First-principles data

When MgCdCr4Se8 (F-43m, cubic) is calculated with MACE-MPA-0 (machine-learned potential), the polycrystalline shear modulus in the Voigt-Reuss-Hill approximation is 21.37 GPa, the VRH Young's modulus is 57.73 GPa, the ω_max(Γ) of the simulation cell is 279.4 cm⁻¹, the enthalpy of mixing ΔH_mix from the Fd-3m end members CdCr2Se4 and MgCr2Se4 is -0.745 meV/atom, the Hill-averaged Poisson ratio is 0.351 and the polycrystalline longitudinal sound velocity is 4.275 km s⁻¹. When Ta substituting for W in a sheet of Cu2WP2Cl2 (1 in 4) is calculated with DFT (PBE), the net spin magnetization integrated over the cell is 1 μB and the maximum site-projected spin moment is 0.352 μB. When Cs2MnH3F3 (Fmm2, orthorhombic) is calculated with DFT (PBEsol), the average volume per atom is 18.9 A^3/atom. When the (11-20) face of GaAlB2N4 (P3m1, trigonal) (7.2 Å film) is calculated with DFT (PBE), the electron affinity χ is 2.99 eV.